First-principles data

formula & space group & system & functional & result \\
\hline
ordered Mg0.2Cd0.4Zn0.4O & C222_1, No. 20 & - & PBEsol & 50th-percentile optical transition energy 4.318 eV; total-energy difference E − E(ordered I-4m2) -3.765 meV/atom \\
SbTeBr & P3m1 & on the lattice of SbSeBr & r2SCAN & 50th-percentile optical transition energy 3.399 eV \\
CuAgCa2S2F2 & P-4m2, No. 115 & - & PBEsol & 50th-percentile optical transition energy 5.419 eV \\
BaGeAs2O8 & C2/m, No. 12 & -0.8% (001) biaxial strain & PBEsol & 50th-percentile optical transition energy 9.536 eV; E_strained − E_unstrained 1.208 meV/atom; half-trace of the in-plane stress tensor (compression negative) -1.440 GPa \\